Calculated properties

| compound | symmetry | theory | remark | top zone-centre optical mode [cm⁻¹] |
|---|---|---|---|---|
| Ti6HfNb2In3 | No. 65 | DFT (r2SCAN) | without LO-TO splitting | 246 |
| Pb2GeSSe2 | No. 44 | DFT (PBEsol) | without LO-TO splitting | 181 |